Crystal	Case	Theory	Remark	Result
low-cristobalite SiO2(101) with 4.9 single silanol groups per square nanometre	reaction O-WCl4* + AlMe3 → O-WMeCl3* + AlMe2Cl (ligand swap with a co-reactant; following O-H* + WCl5 → O-WCl4* + HCl; the grafted W is bonded to one O and one OH of the surface), 1.63 nm² cell	r2SCAN+rVV10	-	zero-point vibrational contribution to the activation energy out of the adsorbed precursor state 0.00 eV; ZPE correction to the transition state energy, referenced to the separated reactants 0.02 eV; ΔZPE_ads before reaction 0.03 eV; ZPE correction to the reaction energy, separated reactants → separated products 0.01 eV
H-covered Si(111) surface, apart from the reacting sites	reaction B2H6(g) → BH3* + BH3(g) (dissociative adsorption) at two neighbouring top atoms (bare Si and bare Si), 1.15 nm² cell	r2SCAN+rVV10	the saddle covers only part of the step	zero-point vibrational contribution to the activation energy out of the adsorbed precursor state -0.10 eV; ZPE correction to the transition state energy, referenced to the separated reactants -0.10 eV
H-Ge(100) surface (2×1, 1 H on each dimer atom)	etch step (*Ge)2(*GeH)GeH + HF(g) + H2O(g) → (*Ge)2GeHF + *GeH2 + H2O(g) (HF breaking the Ge-Ge dimer bond, with H2O as the proton's relay), 1.28 nm² cell	r2SCAN+rVV10	-	barrier ZPE correction (referenced to the adsorbed initial state) -0.06 eV; zero-point energy correction to the TS energy with respect to the isolated reactants 0.09 eV; ΔE_ZPE (coadsorption of both molecules, before reaction) 0.15 eV; ZPE correction to the reaction energy (separated reactants → separated products) 0.01 eV
otherwise H-terminated Si(001)-(2×1)	reaction AsH2* + H* → AsH* + H2(g) (elimination from an adsorbed fragment; the group's H leaves with the other site's H) at the two atoms of one dimer (Ge-AsH2 and Ge-H), 2.36 nm² cell	r2SCAN+rVV10	-	zero-point vibrational energy correction to the barrier height -0.10 eV
bare monoclinic HfO2(-111)	etch step *HfBr + HBr(g) → *HfBr-Br + H (on 1 O) (HBr splitting its H-Br bond; once the site has reacted with 1 HBr), 1.31 nm² cell	r2SCAN+rVV10	the saddle may be that of another motion	zero-point correction to the activation barrier (from an intermediate) 0.00 eV; ZPE correction to the transition-state energy (vs. separated reactants) 0.02 eV
unpassivated Ru(0001) surface	reaction C5H5* + H* → CpH (ligand's removal by adsorbed hydrogen; following CpH → C5H5* + H*), 1.01 nm² cell	r2SCAN+rVV10	-	zero-point vibrational energy correction to the barrier height -0.02 eV; ZPE correction to the reaction energy, with separated products as the final state 0.11 eV
clean β-Si3N4(0001)	etch step CH3Cl(g) → CH3 (on 1 N) + Cl (on 1 Si) (CH3Cl breaking its C-Cl bond), 1.50 nm² cell	r2SCAN+rVV10	the surface is metastable, as it has a lower form	ZPE correction to Ea (from the adsorbed state) -0.03 eV; ZPE correction to the transition-state energy (vs. separated reactants) 0.02 eV; zero-point energy correction to the pre-reaction adsorption energy 0.06 eV; change in zero-point energy from the separated reactants to the product 0.07 eV